Calculated properties

| Crystal | Symmetry | Case | Theory | Remark | Result |
|---|---|---|---|---|---|
| Y$_3$Sb$_2$S | P$\bar{3}$m1 | (11$\bar{2}$0) facet, 12.5 Å film | MVS | - | work function 3.49 eV |
| La3NdTe4Cl4 | I4mm | - | PET-OMat-S (machine-learned potential) | - | transverse elastic wave velocity in the polycrystal 2.078 km s⁻¹; Debye temperature from elastic wave velocities 226.2 K |
| ScAgZrSe$_4$ | Imma | N atom occupying a Se lattice site (NSe) (next to 1 Ag, 2 Sc and 1 Zr), 1 in 32 | r2SCAN+rVV10 | - | energy of substitution 1.37 eV |
| MgPtO$_3$ | R3c | (11$\bar{2}$0) facet, 5.2 Å film | MACE-MPA-0 (machine-learned potential) | - | specific surface energy 1.39 J/m2 |
| Fe$_3$B | Pnma | (010) facet, 6.5 Å film | PBEsol+DMFT | - | calculated E$_{gap}$ 0.00 eV |
| YbAu$_2$Si$_2$ | I4/mmm | (100) facet, 8.5 Å film | r²SCAN | doubtful | DOS within ~0.2 eV of E$_F$ 1.182 states/eV per atom |
| Ag$_{12}$Zn$_3$Ga | P4/mmm | - | PBEsol | - | DOS within ~0.4 eV of E$_F$ 0.282 states/eV per atom |
| ordered W$_{0.5}$Mo$_{2.5}$Al | P$\bar{4}$m2 | Mn atom occupying a W lattice site (MnW), 1 in 4 | r2SCAN+rVV10 | - | energy of substitution 0.73 eV |
| ScPt$_2$Si | Cmcm | (010) facet, 9.8 Å film | PET-OMat-S (machine-learned potential) | - | specific surface energy 1.72 J/m2 |
| BaMg$_4$Ge$_3$ | P4/mmm | neutral Mg-site vacancy (VMg), 32-atom cell, from the pure elements | r2SCAN+SOC | doubtful: it includes the strain energy of another functional's geometry | formation energy 1.39 eV |
| AgCuGeSe3 | Cc | (010) surface, 12.1 Å film | HISS | - | ionization energy 5.88 eV |
| In3GaSe2S2 | Pm | As substituting for S (site 1 of 4), 1 in 8 | r2SCAN+rVV10 | - | calculated maximum gap around the Fermi energy 0.695 eV; calculated energy gap between occupied and unoccupied states 0.000 eV |
| YRh$_2$B$_2$C | Fmmm | - | PET-OMat-S (machine-learned potential) | - | V/N 12.4 Å3/atom |
| MgWSe$_4$ | P2/c | - | AM05 | - | ΔH$_f$ -0.41 eV atom⁻¹ |
| HfTiN | P3m1 | - | r2SCAN+SOC | doubtful: it includes the strain energy of another functional's geometry | ΔH$_f$ -1.35 eV atom⁻¹ |
| YTi2Rh3 | P4/mmm | - | MACE-MPA-0 (machine-learned potential) | - | minimum optical phonon frequency ω$_{min}$ at the Γ point (imaginary modes negative) 60.93 cm^-1 |
| M'-YTaO$_4$ | - | Sn atom occupying an Y lattice site (SnY), 1 in 4 | HSE06 | doubtful: the k-mesh, or the interpolation on it, may be too coarse | total spin magnetic moment of the cell 0.250 Bohr magnetons; largest on-site spin moment 0.112 Bohr magnetons |
| PtAg$_5$ | - | (10$\bar{1}$0)-oriented film, about 13 Å thick ({11-20} on the underlying hexagonal axes) | HSE06 | - | work function 4.20 eV |
| TaNb$_2$ | I4/mmm | (001) facet, 14.8 Å film | HSE06 | - | DOS within ~0.2 eV of E$_F$ 0.843 states/eV per atom |
| Pt$_3$NiAl$_5$ | P3m1 | Ga atom occupying an Al lattice site (GaAl) (site 4 of 5), 1 in 20 | r²SCAN | - | energy of substitution 0.50 eV |
| ordered Hf$_{0.5}$Zr$_{1.5}$Al | P$\bar{3}$m1 | - | r²SCAN | - | V/N 20.4 Å3/atom |
| Ca$_2$Cu$_3$Ga | P6$_3$/mmc | neutral Ca on the Ga site (CaGa), 36-atom cell | BEEF-vdW | - | DOS within ~0.4 eV of E$_F$ 0.503 states/eV per atom |
| MgRh$_2$ | P6$_3$/mmc | - | PBEsol | - | DOS within ~0.4 eV of E$_F$ 0.808 states/eV per atom; Voigt–Reuss–Hill shear modulus 59.18 GPa; E$_{VRH}$ 159.3 GPa; elastic modulus C$_{11}$ 288.6 GPa; elastic modulus C$_{12}$ 130.2 GPa; elastic modulus C$_{13}$ 106.7 GPa |
| Ru$_4$Co$_3$Au$_2$ | Fmm2 | - | MACE-MPA-0 (machine-learned potential) | not the ground state | Voigt–Reuss–Hill shear modulus 95.46 GPa; E$_{VRH}$ 246.5 GPa; highest phonon frequency at q = 0 for the cell used in the calculation 215.9 cm^-1; ΔE$_{mix}$ vs. I4/mmm Ru$_4$Au$_5$ and I4/mmm Ru$_4$Co$_5$ 40.06 meV/atom; ν$_{VRH}$ 0.291; longitudinal wave velocity of the polycrystalline aggregate 5.009 km s⁻¹ |